Calculated properties

We ran PBE+D3(BJ) on MoNbS3Se (P3m1) and found that its atomic volume is 18 Å³/atom.

When SnPtS2Se2 (P3m1) (+1.12% shear strain between [11-20] and [0001]) is calculated with rev-vdW-DF2, the energy difference ΔE with respect to the unstrained lattice is 0.139 meV atom⁻¹ and the shear stress is 0.157 GPa.

We ran DFT-LDA on Al3GaN4 (Cm) (remark: doubtful: it includes the strain energy of another functional's geometry) and found that its energy difference ΔE with respect to the Pm arrangement having 33% dissimilar-atom pairs is 0.398 meV atom⁻¹.

We ran DFT (PBEsol) on AsCo8Sb3 (P4mm) (FM ordering) and found that its lattice constant a is 3.704 angstrom, its cell length c is 11.87 angstrom, its ρ is 9.298 g/cm^3 and its average nearest-neighbor distance ⟨dNN⟩ is 2.459 angstrom.

When PtPd2NiSi2 (P-4m2) (-0.75% biaxial strain in the (100) plane) is calculated with PET-OMat-S (machine-learned potential), the atomic volume is 15 Å³/atom.

When sphalerite (SZn) is calculated with r²SCAN+rVV10, the calculated minimum vertical band gap is 2.716 eV. Experimentally, it has a band gap of 3.6 eV (sphalerite).

We ran DFT (PBEsol) on NdSm (P63/mmc) and found that its near-Fermi-level density of states (DOS, window half-width ≈ 0.2 eV) is 6.852 states/eV per atom, its near-EF spin polarization is 83.10 % and its maximum local spin moment is 6.079 Bohr magnetons.

We ran DFT-LDA on CaPbF4 (P4/nmm) (remark: doubtful: it includes the strain energy of another functional's geometry) and found that its ΔHf is -3.1 eV atom⁻¹.

We ran PW91 on SnTe (P63/mmc) (remark: doubtful: it includes the strain energy of another functional's geometry) and found that its relative energy vs. the Cmcm polymorph is 11.83 meV atom⁻¹.

We ran DFT (PBEsol) on Cl6Cs2LiSb (Fm-3m) (at 4 gigapascals) and found that its lattice constant a is 9.983 angstrom, its ρ is 4.054 g/cm^3, its average nearest-neighbor distance ⟨dNN⟩ is 2.652 angstrom and its ⟨dNN⟩ (Sb site, 6-fold coordination) is 2.581 angstrom.

When YNdO3 (P3m1) is calculated with MACE-MPA-0 (machine-learned potential), the ΔHf is -3.6 eV atom⁻¹.

When FeNi (C2/m) (uniaxially strained by +1.6% along [001]) is calculated with DFT (PBE), the near-Fermi-level density of states (DOS, window half-width ≈ 0.2 eV) is 0.878 states/eV per atom, the mean Fermi velocity ⟨vF⟩ is 3.017 10⁵ m/s, the near-EF spin polarization is -63.27 %, the maximum local spin moment is 2.635 Bohr magnetons, the energy difference ΔE with respect to the unstrained lattice is 2.034 meV atom⁻¹ and the uniaxial stress (tension positive) is 3.701 GPa. Experiment gives unstrained Fe0.5Ni0.5 (alloy, Fm-3m) an ordered moment of 2.54 μB (single crystal, for Fe, 300 K, disordered, neutron scattering).

We ran DFT (PBE) on Bi2LaLiO7 (I-4m2) (+5.4% shear deformation between [100] and [001]) and found that its energy difference ΔE with respect to the unstrained lattice is 2.969 meV atom⁻¹ and its shear stress is 1.089 GPa.

We ran DFT (PBE) on AlAuO2 (P3m1) and found that its mean Fermi velocity ⟨vF⟩ is 1.344 10⁵ m/s.

We ran HSE06@PBE on CaCl2 (Fm-3m) and found that its calculated minimum vertical band gap is 6.389 eV. In experiments on CaCl2 (Pnnm), the band gap is 10.5 eV (single crystal, XPS and quantum yield).

We ran DFT (PBE) on A15 Cr3Ge (uniaxially strained by -2% along [110]) and found that its near-Fermi-level density of states (DOS, window half-width ≈ 0.2 eV) is 0.777 states/eV per atom, its energy difference ΔE with respect to the unstrained lattice is 5.093 meV atom⁻¹ and its uniaxial stress (tension positive) is -6.854 GPa.

When K2SnGeCl6 (Pm) (-0.75% biaxial strain in the (100) plane) is calculated with DFT-LDA, the me* is 0.84 mₑ.

When Li2NbO6Ta (C2) ((001) in-plane biaxial strain of -1.5%) is calculated with r2SCAN meta-GGA, the atomic volume is 12 Å³/atom.

When CsCu2Cl3 (Cmcm) is calculated with DFT (PBEsol), the me* is 0.40 mₑ.

We ran PBE+U on O12V2Y5 (C2/m) and found that its calculated E_CBM − E_VBM over the mesh k-points only (may exceed the true Eg, taken as 0 if below 0.1 eV) is 0.73 eV.

When P2Sb2Zn4Zr (P4/mmm) is calculated with DFT (PBEsol), the atomic volume is 21 Å³/atom.

When CdI2-type MgI2 (P-3m1) (+1.6% biaxial strain in the (0001) plane) is calculated with rVV10, the energy difference ΔE with respect to the unstrained lattice is 2.994 meV atom⁻¹ and the mean biaxial stress (tension positive) is 0.843 GPa.

When a two-dimensional structure of MgS2Sn (+2% uniaxial strain along the shortest lattice vector) is calculated with r2SCAN meta-GGA (remark: doubtful), the electron affinity is 4.5 eV.

When PtSi2Zr (Pmc21) (uniaxially strained by -2% along [010]) is calculated with PET-OMAD-S (machine-learned potential), the energy difference ΔE with respect to the unstrained lattice is 3.904 meV atom⁻¹ and the uniaxial stress (tension positive) is -3.698 GPa.

When O4TaTi (Cmmm) (uniaxially strained by -1% along [010]) is calculated with DFT (PBE), the lattice constant a is 6.675 angstrom, the b lattice parameter is 6.745 angstrom, the cell length c is 3.035 angstrom, the ρ is 7.116 g/cm^3, the average nearest-neighbor distance ⟨dNN⟩ is 2.016 angstrom and the d_min(Ti–first shell) is 2.017 angstrom.

We ran TPSS on a two-dimensional structure of As2Bi2S3SeTe2 (remark: doubtful) and found that its electron affinity is 4.9 eV.

We ran DFT (PBE) on Au2CoCuPd2 (Pm) ((001) in-plane biaxial strain of +2%) and found that its near-EF spin polarization is -59.39 %, its maximum local spin moment is 1.989 Bohr magnetons, its energy difference ΔE with respect to the unstrained lattice is 8.465 meV atom⁻¹ and its mean biaxial stress (tension positive) is 4.259 GPa.

We ran r2SCAN meta-GGA on AlInN6Sc4 (C2/m) (remark: doubtful: it includes the strain energy of another functional's geometry) and found that its ΔHf is -1.6 eV atom⁻¹.

We ran WC on MgHg3Zn2S6 (P3m1) (on the lattice of CdHg3Zn2S6) and found that its calculated bandgap is 0.2 eV.

We ran DFT-LDA on NiSe (P42/mmc) (uniaxially strained by -1.5% along [001]) and found that its calculated bandgap is 0.0 eV.

We ran PBE+U on Ga5Gd3Ge4Pt2 (Immm) and found that its atomic volume is 19 Å³/atom.

When HfN3NbZr (P-3m1) (uniaxially strained by -1% along [11-20]) is calculated with DFT (PBE), the atomic volume is 11 Å³/atom.